{"formula": "V_N near the Si3N4/GaN(1-100) interface", "case": "2.5 Å into the amorphous Si3N4 from interface 2, at a site bonded to 3 Si", "xc": "TASK", "remark": "one site in one model; shallow levels aren't counted", "lowest-energy charge state with the Fermi level at the GaN valence band edge [e]": 3, "q(EF = E_CBM), GaN [e]": 0.00}
{"formula": "interstitial H atom near the interface of Al0.5Ga0.5N strained in-plane to GaN(0001)", "case": "2.4 Å into the Al0.5Ga0.5N from interface 1, the Ga face, (0001), of GaN against Al0.5Ga0.5N, bonded to 1 N at charge +1, bonded to 1 Al + 2 Ga at charge -1", "xc": "r2SCAN", "remark": "one site in one model; shallow levels aren't counted", "lowest-energy charge state with the Fermi level at the GaN valence band edge [e]": 1, "q(EF = E_CBM), GaN [e]": -1}
{"formula": "N replacing O near the interface between an Al2O3 overlayer and GaN(0001)", "case": "2.7 Å into the amorphous Al2O3 from interface 1, the Ga face, (0001), of GaN against Al2O3, at a site bonded to 3 Al", "xc": "HSE06", "remark": "one site in one model; shallow levels aren't counted; includes a wider rearrangement of the stack", "lowest-energy charge state with the Fermi level at the GaN valence band edge [e]": 1, "q(EF = E_CBM), GaN [e]": -1}
{"formula": "(V_N + 2F) defect near the interface of HfO2 with the GaN(0001) substrate", "case": "1.5 Å into the GaN from interface 1, the Ga face, (0001), of GaN against HfO2", "xc": "HISS", "remark": "one site in one model; shallow levels aren't counted; includes a wider rearrangement of the stack", "lowest-energy charge state with the Fermi level at the GaN valence band edge [e]": 1, "q(EF = E_CBM), GaN [e]": -1}